Computed values

ωB97X-D3(BJ) run on gas-phase WF6 + CH3 → WF5 + CH3F abstraction transition state, on the doublet potential energy surface finished: W-F distance (breaking bond) = 1.91 Å, W-F Mayer bond order (breaking bond) = 0.78, C-F distance (forming bond) = 1.99 Å, C-F Mayer bond order (forming bond) = 0.22
rev-vdW-DF2 run on surface step CHCCHCHCC* + O* → CCCHCHCC* + OH* on the (111) face of molybdenum finished: C-H distance in the transition state (breaking bond) = 1.42 Å, H-O distance in the transition state (forming bond) = 1.29 Å, magnitude of the transition state's imaginary frequency (rigid slab) = 1542 cm-1, net Bader charge on the adsorbate in the transition state = -3.72 e, zero-point correction to the forward barrier = -0.09 eV
LAK on r2SCAN geometries run on amorphous In-Ga-Zn oxide (In:Ga:Zn = 2:1:2), In atom (bonded to 6 O at 2.07 to 2.44 Å), defect-free, quenched sample 1 (remark: such values missed their lab check, which had only other elements; a learned potential made the glass) finished: quadrupole coupling C_Q of ¹¹⁵In = -232 MHz
rev-vdW-DF2//r2SCAN+rVV10 run on atomic F adsorbed on chlorinated monoclinic HfO2(-111), with 2.3 terminal Cl and 6.9 bridging Cl per nm², 0.76 adsorbates per nm² (remark: not checked against measurements) finished: adsorption energy (negative if bound) = -3.43 eV, adsorption energy (against half a free F2 molecule) = -2.25 eV
HISS run on one Cl atom replacing one O atom in amorphous In-Ga-Zn oxide (In:Ga:Zn atomic ratio 2:2:1), O site, originally CN = 3 with r(O–Ga) = 1.82, 1.86 Å and r(O–Zn) = 1.95 Å, EC − EF = 0, w.r.t. ½Cl2 and ½O2 (remark: a learned potential made the glass; not checked against measurements; one site in one model) finished: formation energy (charge +1) = 2.45 eV
HSE run on wurtzite AlN, vanadium at an interstitial site, at the global minimum of its migration energy profile (remark: depends on the cell's size; a rival form or path lies close; the supercell may bias an open shell's anisotropy; not checked against measurements) finished: lowest principal value of the elastic dipole (positive if it expands the crystal) (charge +2, Fermi level at the valence band top) = 10.2 eV, middle principal value of the elastic dipole (positive if it expands the crystal) (charge +2, Fermi level at the valence band top) = 10.2 eV, highest principal value of the elastic dipole (positive if it expands the crystal) (charge +2, Fermi level at the valence band top) = 19.3 eV
r2SCAN on HSE06 geometries run on diamond cubic Si (space group Fd-3m, #227), Ca at an interstitial site (Ca(i)), charge +1, spin 1/2, about C3v symmetry, nucleus: Ca with 10 Si at 2.55 to 2.83 Å, part of the defect and with the most spin (remark: probably depends on the cell's size; the isotropic part lacks core polarization) finished: isotropic ⁴³Ca hyperfine coupling a = -0.62 MHz, axial ⁴³Ca hyperfine coupling b (A∥ = a + 2b) = -0.40 MHz
HSE06-D3//r2SCAN+rVV10 run on HBr adsorbed on fluorinated bixbyite Y2O3(111) with 3.1 bridging F per nm², molecular adsorption, coverage 0.52 nm⁻² (remark: not checked against measurements; at best metastable, as a reacted form is lower in r2SCAN+rVV10) finished: adsorption energy (negative if bound) = -0.51 eV
rev-vdW-DF2 run on breakdown of Al(CH2CHCH2)(C2H5)2 already adsorbed on Al/Ni-terminated NiAl(110) into Al(CH2CHCH2)(C2H5)* and C2H5* (remark: this method missed its lab check) finished: activation barrier from the adsorbed reactant = 0.37 eV, energy of the transition state relative to the gas-phase reactant = -1.11 eV
HSE06 on r2SCAN geometries run on non-crystalline In–Ga–Zn oxide with [In]:[Ga]:[Zn] = 3:1:1, In atom (neighbours O at 2.04, 2.11, 2.12, 2.13 and 2.46 Å; nearest metal In at 3.33 Å; 2.45 Å from the defect) at an O vacancy (charge +1; the missing O was bonded to 2 In, 1 Ga and 1 Zn; nearest metals Ga at 1.9 Å, In at 2.4 Å, In at 2.5 Å, Zn at 2.5 Å and In at 3.6 Å) (remark: not checked against measurements; a learned potential made the glass; it may ionize in a larger cell; this method's Ga and In couplings were 30 to 70% too small in two measured radicals; the isotropic part lacks core polarization; this form is never the stable one in HSE06) finished: isotropic ¹¹⁵In hyperfine coupling = 203 MHz, principal ¹¹⁵In hyperfine value (smallest in size) = 200 MHz, principal ¹¹⁵In hyperfine value (middle in size) = 201 MHz, principal ¹¹⁵In hyperfine value (largest in size) = 208 MHz
r²SCAN run on Ir (space group Fm-3m), free-standing 0.77 nm thick (100) film, 4 atomic layers, with 6.7 O atoms/nm² adsorbed in an ordered layer on the top face, 300 K, current along [011] (remark: not checked against measurements) finished: ballistic conductance per width (Fermi level shifted by -0.2 eV) = 14.4 G₀/nm, ballistic conductance per width (Fermi level shifted by -0.1 eV) = 13.8 G₀/nm, ballistic conductance per width (Fermi level shifted by +0.1 eV) = 12.2 G₀/nm, ballistic conductance per width (Fermi level shifted by +0.2 eV) = 12.4 G₀/nm
LAK + Boltzmann transport run on hcp ruthenium (11-20) surface beneath a thin melt-quenched layer of TaN, 45 atoms/nm² layer, averaged over 2 samples, 80 Å² surface cell (remark: the same calculation in r2SCAN missed its lab check; a learned potential made the layer) finished: diffuseness 1 - p of electron scattering (share of drift momentum lost, 0 if specular) = 0.717, added resistivity times thickness per surface of a thick film (averaged over current directions) = 5.50 μΩ cm nm, added resistivity times thickness per surface of a thick film (current along [0001]) = 3.07 μΩ cm nm, added resistivity times thickness per surface of a thick film (current along [1-100]) = 7.94 μΩ cm nm
GGA-PBEsol run on superlattice of alternating rutile TiO2 and ZrO2 layers in the (001) orientation, 5 and 1 cation planes in turn, stress-free, space group Cmcm, the ideal rutile cell's axes a ≤ b (remark: not checked against measurements; the rutile cell can't hold a distortion that may lower it) finished: lattice constant a = 4.644 Å, lattice constant b = 4.644 Å, lattice constant c = 2.996 Å, volume per formula unit = 32.31 Å³, largest deviation of a cell angle from 90° = 0.8 degrees
r²SCAN run on wurtzite Al0.67Sc0.33N with 8.33% La on the cation sublattice, (0001) film, εxx = εyy = -1%, single SQS cell (Al28Sc16La4N48) (remark: the same calculation in r2SCAN+rVV10 missed its lab check) finished: optical permittivity perpendicular to c = 5.43, optical permittivity along c = 5.54
LAK on r2SCAN geometries run on amorphous InGaZnO4 generated with a cooling rate of 270 K/ps, Ga atom (bonded to 4 O at 1.81 to 1.89 Å), quenched structure 7, no defects (remark: such values missed their lab check; a learned potential made the glass) finished: quadrupole coupling C_Q of ⁷¹Ga = 16.5 MHz
r2SCAN+rVV10 run on bare TiN(100), reaction Mo(PhEt)2 → C16H19Mo* + H* (by C-H scission, on the surface's metal atoms; Mo(PhEt)2 = bis(ethylbenzene)molybdenum) at a full inhibitor layer of acetylacetone (enol) (bound by Hacac → C5H7O2* + ½ H2; 3.4 per nm²), less one molecule per cell,, 1.78 nm² cell (remark: not checked against measurements; its electronic state is in doubt) finished: transition-state energy (relative to the separated reactants) = 1.29 eV, activation barrier (from the adsorbed state) = 2.03 eV, shift of the transition-state energy by the inhibitor (inhibited less uninhibited surface, each at its best site) = 1.36 eV
B2GP-PLYP-D3(BJ)//ωB97X-D3(BJ) run on gas-phase dissociative electron attachment e⁻ + GeH2(iBu) → GeH(iBu)⁻ + H (remark: not checked against measurements) finished: thermochemical threshold energy at 0 K = 1.52 eV
r2SCAN on rescaled PBEsol geometries run on CoAl (space group Pm-3m), free-standing 0.8 nm thick (110) film, 4 atomic layers, with 8.9 H atoms/nm² adsorbed in an ordered layer on the top face, 300 K, current along [1-10] (remark: not checked against measurements) finished: ballistic conductance per width (Fermi level shifted by -0.2 eV) = 6.20 G₀/nm, ballistic conductance per width (Fermi level shifted by -0.1 eV) = 5.90 G₀/nm, ballistic conductance per width (Fermi level shifted by +0.1 eV) = 4.82 G₀/nm, ballistic conductance per width (Fermi level shifted by +0.2 eV) = 4.35 G₀/nm
HSE06 on r2SCAN geometries run on a-In2O3, In atom (bonded to 6 O at 2.09 to 2.31 Å), quenched structure 3, no defects (remark: such values missed their lab check, which had only other elements; a learned potential made the glass) finished: quadrupole coupling C_Q of ¹¹⁵In = 148 MHz
GGA-PBEsol run on Hf0.5Zr0.5O2 in the tetragonal P42/nmc phase with 6.25% titanium substitution on the cation sublattice, in-plane cell vectors of the polar phase's (001) plane scaled by 0% biaxial strain, own orientation of lowest energy, one special quasi-random Hf15Zr15Ti2O64 cell (remark: the same calculation in r2SCAN+rVV10 missed its lab check; the tetragonal cell is distorted, and is tetragonal only on average) finished: mean static permittivity (at fixed strain) = 55.2, static permittivity normal to the film (at fixed strain, with its fourfold axis in the film's plane) = 80.9, lowest principal static permittivity (at fixed strain) = 19.3, middle principal static permittivity (at fixed strain) = 60.9, highest principal static permittivity (at fixed strain) = 85.3
RPBE on r2SCAN+rVV10 geometries run on single Ti adatom on suspended graphene with one C vacancy, biaxially stretched by 2% (remark: not checked against measurements; leaving the opening costs more) finished: barrier to pass through the sheet from where it lands = 3.53 eV
PBE0-D3(BJ)//ωB97X-D3(BJ) run on polar dissociation of an isolated NbH2 molecule to NbH⁺ and H⁻ by electron impact (remark: not checked against measurements) finished: thermochemical threshold energy at 0 K = 9.13 eV
ωB97M-V//PBE0-D3(BJ) run on gaseous Sn(iPr-fmd)2, iPr-fmd: N,N'-diisopropylformamidinato finished: ground-state spin multiplicity = 1
transition-state theory on rev-vdW-DF2//r2SCAN+rVV10 run on low-cristobalite SiO2(101) with 4.9 single silanol groups per square nanometre, reaction O-Hf(C5H5)(NMe2)2* + NH3 → O-Hf(NH2)(NMe2)2* + CpH (co-reactant's ligand exchange; following O-H* + HfCp(NMe2)3 → O-Hf(C5H5)(NMe2)2* + HNMe2; the grafted Hf is bonded to one O of the surface), in-plane supercell area 1.63 nm² (remark: r2SCAN+rVV10 missed its lab check on barriers; a barrierless path may exist; a higher saddle may lie on the way; the products lie above the transition state) finished: log10 of the rate of crossing the barrier in s⁻¹ (from the gas at 1 Torr, per free site, 100 °C) = -6.6, log10 of the rate of crossing the barrier in s⁻¹ (from the gas at 1 Torr, per free site, 200 °C) = -4.6, log10 of the rate of crossing the barrier in s⁻¹ (from the gas at 1 Torr, per free site, 300 °C) = -3.3, log10 of the rate of crossing the barrier in s⁻¹ (from the gas at 1 Torr, per free site, 400 °C) = -2.3, log10 of the rate constant of crossing the barrier in s⁻¹ (from the adsorbed state, 100 °C) = -4.6, log10 of the rate constant of crossing the barrier in s⁻¹ (from the adsorbed state, 200 °C) = -0.9